{"formula": "ordered Zr₀.₅Ti₀.₅O₂", "sg": "Pc, no. 7", "case": "(010) surface plane, 14.8 Å film", "xc": "LDA", "ionization energy [eV]": 7.52}
{"formula": "Sc₂In₂Al₃N₇", "sg": "R3m, no. 160", "case": "point defect Si(In) (site 2 of 2), 25% Si", "xc": "r2SCAN", "⟨dNN⟩ (dopant site, 6-fold coordination) [Å]": 2.062, "relative variation of the volume per atom [%]": -0.052}
{"formula": "CsGaS2-mC16", "sg": "C2/c", "case": "neutral Cs vacancy, 32-atom cell", "xc": "r2SCAN", "computed maximum bandgap in the neighbourhood of the Fermi energy [eV]": 3.746, "computed ε(lowest unoccupied) − ε(highest occupied) [eV]": 0.000}
{"formula": "ordered AlP₀.₄As₀.₆", "sg": "Cm, no. 8", "case": "point defect Te(As) (site 3 of 3), 1 in 9", "xc": "PBE", "a [Å]": 6.949, "lattice constant b [Å]": 3.991, "c-axis lattice parameter [Å]": 16.51, "⟨dNN⟩ (dopant site, 4-fold coordination) [Å]": 2.699, "relative variation of the volume per atom [%]": 1.271}